DFT results

intergranular fluorine diffusion along the Σ3(111)[1-10] symmetrical tilt boundary in fcc aluminum
functional: DFT-PBEsol
remark: the same calculation in r2SCAN missed its lab check
E_segr vs the solute in its ground-state site in bulk Al (<0 = bound): -0.06 eV